formula; symmetry; case; functional; remark; energy relative to the unstrained cell [meV/atom]; uniaxial stress, positive in tension [GPa]
monoclinic ordered TiSi₀.₇₅Ge₀.₂₅; P2/m, no. 10; +1.6% uniaxial deformation along [001], cell otherwise fixed; SevenNet-l3i5 (machine-learned potential); doubtful; 2.425; 3.244